## Ca2Pd5Au12 (R-3m)
r²SCAN results
net magnetic moment: 0.00 μB per atom

## Ti2CCl2 (P-3m1)
vdW-DF3-opt2 results
net magnetic moment: 0.00 μB per atom

## Ru3Rh (Pmmn)
r²SCAN results
net magnetic moment: 0.00 μB per atom

## Na2Ba6Nb2O9(PO4)2 (P-3m1)
HSE results
net magnetic moment: 0.00 μB per atom